First-principles data

r²SCAN gives monoclinic CsAlSe₂ (space group C2/c) a polycrystalline transverse sound velocity of 1.395 km s⁻¹ and a ΘD (elastic) of 141.9 K.

HSE06 gives monoclinic RuFeP₄ (space group P2/m) (+2% biaxial strain in the (001) plane) a longest Fe bond length in the first coordination shell of 2.282 Å and a strain along the (001) plane normal of -0.528 %.